Simulation summary

rSCAN gives tetragonal RhCuAl2 in P4/mmm, #123 a DOS within ~0.4 eV of EF of 0.313 states/eV per atom. PBE predicts that the (11-20) surface of Ru2N in R-3m (5.5 Å film) has a DOS within ~0.2 eV of EF of 0.846 states/eV per atom. SCAN predicts that an atomically thin sheet of trigonal Ga2SeS in P3m1, #156 (2-layer) (remark: doubtful) has an electron affinity χ of 4.2 eV. PBE predicts that tetragonal CsTlClBr in P4mm, #99 (remark: doubtful) has an electron effective mass m* of 0.43 m_0.